{"compound": "columbite-type magnesium metavanadate", "system": "p-type transport", "method": "r2SCAN + spin-orbit coupling", "Seebeck coefficient S at T = 300 K and doping concentration 1e+18 cm⁻³ [uV/K]": 666, "Seebeck coefficient S at T = 300 K and doping concentration 1e+19 cm⁻³ [uV/K]": 468, "Seebeck coefficient S at T = 300 K and doping concentration 1e+20 cm⁻³ [uV/K]": 274, "Seebeck coefficient S at T = 300 K and doping concentration 1e+21 cm⁻³ [uV/K]": 114}
{"compound": "tetragonal Ba₅Bi₂OSe", "space_group": "P4/mmm, #123", "system": "electron carriers", "method": "r2SCAN + spin-orbit coupling", "remark": "The undoped crystal's own electrons and holes change the coefficient by 10 μV/K or more up to 10¹⁸ per cm³ at 600 K and up to 10¹⁹ at 900 K, and the second set's often at heavier doping and lower temperature too. Those values, of which some even have their sign reversed, hang on the gap, and on giving electrons and holes the same relaxation time. r2SCAN usually makes a gap too narrow. HSE06 gives these bands a gap of 0.44 eV", "Seebeck coefficient S at T = 300 K and doping concentration 1e+18 cm⁻³ [uV/K]": -325, "Seebeck coefficient S at T = 300 K and doping concentration 1e+19 cm⁻³ [uV/K]": -150, "Seebeck coefficient S at T = 300 K and doping concentration 1e+20 cm⁻³ [uV/K]": -49, "Seebeck coefficient S at T = 300 K and doping concentration 1e+21 cm⁻³ [uV/K]": -44}
{"compound": "orthorhombic CsCp", "space_group": "Pnma, #62", "system": "p-type transport", "method": "r2SCAN + spin-orbit coupling", "remark": "The holes are so heavy that they may hop rather than move in bands, which the calculation assumes", "Seebeck coefficient S at T = 300 K and doping concentration 1e+18 cm⁻³ [uV/K]": 805, "Seebeck coefficient S at T = 300 K and doping concentration 1e+19 cm⁻³ [uV/K]": 607, "Seebeck coefficient S at T = 300 K and doping concentration 1e+20 cm⁻³ [uV/K]": 408, "Seebeck coefficient S at T = 300 K and doping concentration 1e+21 cm⁻³ [uV/K]": 209}
{"compound": "cubic Mg₆ZrS₈", "space_group": "Fm3̄m, #225", "system": "electron carriers", "method": "r2SCAN + spin-orbit coupling", "Seebeck coefficient S at T = 300 K and doping concentration 1e+18 cm⁻³ [uV/K]": -666, "Seebeck coefficient S at T = 300 K and doping concentration 1e+19 cm⁻³ [uV/K]": -468, "Seebeck coefficient S at T = 300 K and doping concentration 1e+20 cm⁻³ [uV/K]": -271, "Seebeck coefficient S at T = 300 K and doping concentration 1e+21 cm⁻³ [uV/K]": -91}
{"compound": "monoclinic SrSi(AsO₄)₂", "space_group": "C2/m, #12", "system": "p-type transport", "method": "HSE06 + spin-orbit coupling", "Seebeck coefficient S at T = 300 K and doping concentration 1e+18 cm⁻³ [uV/K]": 675, "Seebeck coefficient S at T = 300 K and doping concentration 1e+19 cm⁻³ [uV/K]": 476, "Seebeck coefficient S at T = 300 K and doping concentration 1e+20 cm⁻³ [uV/K]": 280, "Seebeck coefficient S at T = 300 K and doping concentration 1e+21 cm⁻³ [uV/K]": 102}
{"compound": "orthorhombic tellurium(VI) oxide", "space_group": "Pnna, #52", "system": "electron carriers", "method": "HSE06 + spin-orbit coupling", "Seebeck coefficient S at T = 300 K and doping concentration 1e+18 cm⁻³ [uV/K]": -388, "Seebeck coefficient S at T = 300 K and doping concentration 1e+19 cm⁻³ [uV/K]": -199, "Seebeck coefficient S at T = 300 K and doping concentration 1e+20 cm⁻³ [uV/K]": -62}
{"compound": "tetragonal Ag₆CrSiO₈", "space_group": "I4₁/amd, #141", "system": "electron carriers", "method": "r2SCAN + spin-orbit coupling", "remark": "The undoped crystal's own electrons and holes change the coefficient by 10 μV/K or more up to 10²⁰ per cm³ at 300 K, up to 10²⁰ at 600 K and up to 10²⁰ at 900 K, and the second set's often at heavier doping and lower temperature too. Those values hang on the gap, and on giving electrons and holes the same relaxation time. r2SCAN can close a real gap. HSE06 gives these bands a gap of 0.68 eV", "Seebeck coefficient S at T = 300 K and doping concentration 1e+18 cm⁻³ [uV/K]": -29, "Seebeck coefficient S at T = 300 K and doping concentration 1e+19 cm⁻³ [uV/K]": -36, "Seebeck coefficient S at T = 300 K and doping concentration 1e+20 cm⁻³ [uV/K]": -66, "Seebeck coefficient S at T = 300 K and doping concentration 1e+21 cm⁻³ [uV/K]": -21}
{"compound": "SiP2O7", "space_group": "P63/m", "system": "electrons", "method": "HSE06 + spin-orbit coupling", "Seebeck coefficient S at T = 300 K and doping concentration 1e+18 cm⁻³ [uV/K]": -409, "Seebeck coefficient S at T = 300 K and doping concentration 1e+19 cm⁻³ [uV/K]": -218, "Seebeck coefficient S at T = 300 K and doping concentration 1e+20 cm⁻³ [uV/K]": -69}
{"compound": "tetragonal Ca₅Si₃", "space_group": "I4/mcm, #140", "system": "electron carriers", "method": "HSE06 + spin-orbit coupling", "Seebeck coefficient S at T = 300 K and doping concentration 1e+18 cm⁻³ [uV/K]": 12, "Seebeck coefficient S at T = 300 K and doping concentration 1e+19 cm⁻³ [uV/K]": 10, "Seebeck coefficient S at T = 300 K and doping concentration 1e+20 cm⁻³ [uV/K]": -18, "Seebeck coefficient S at T = 300 K and doping concentration 1e+21 cm⁻³ [uV/K]": -22}
{"compound": "triclinic NbSe₂Br₂", "space_group": "P1̄, #2", "system": "p-type transport", "method": "r2SCAN + spin-orbit coupling", "remark": "The undoped crystal's own electrons and holes change the coefficient by 10 μV/K or more up to 10¹⁸ per cm³ at 900 K, and the second set's often at heavier doping and lower temperature too. Those values hang on the gap, and on giving electrons and holes the same relaxation time. r2SCAN usually makes a gap too narrow. HSE06 gives these bands a gap of 1.84 eV", "Seebeck coefficient S at T = 300 K and doping concentration 1e+18 cm⁻³ [uV/K]": 644, "Seebeck coefficient S at T = 300 K and doping concentration 1e+19 cm⁻³ [uV/K]": 446, "Seebeck coefficient S at T = 300 K and doping concentration 1e+20 cm⁻³ [uV/K]": 251, "Seebeck coefficient S at T = 300 K and doping concentration 1e+21 cm⁻³ [uV/K]": 81}
{"compound": "cubic HfO2", "space_group": "Fm-3m", "system": "electrons", "method": "HSE06 + spin-orbit coupling", "Seebeck coefficient S at T = 300 K and doping concentration 1e+18 cm⁻³ [uV/K]": -564, "Seebeck coefficient S at T = 300 K and doping concentration 1e+19 cm⁻³ [uV/K]": -367, "Seebeck coefficient S at T = 300 K and doping concentration 1e+20 cm⁻³ [uV/K]": -181, "Seebeck coefficient S at T = 300 K and doping concentration 1e+21 cm⁻³ [uV/K]": -64}
{"compound": "tetragonal Ti₂NiRuSb₂", "space_group": "I4̄2d, #122", "system": "electron carriers", "method": "r2SCAN + spin-orbit coupling", "remark": "The undoped crystal's own electrons and holes change the coefficient by 10 μV/K or more up to 10¹⁹ per cm³ at 600 K and up to 10²⁰ at 900 K, and the second set's often at heavier doping and lower temperature too. Those values hang on the gap, and on giving electrons and holes the same relaxation time. HSE06 gives these bands a gap of 0.75 eV", "Seebeck coefficient S at T = 300 K and doping concentration 1e+18 cm⁻³ [uV/K]": -560, "Seebeck coefficient S at T = 300 K and doping concentration 1e+19 cm⁻³ [uV/K]": -363, "Seebeck coefficient S at T = 300 K and doping concentration 1e+20 cm⁻³ [uV/K]": -178, "Seebeck coefficient S at T = 300 K and doping concentration 1e+21 cm⁻³ [uV/K]": -54}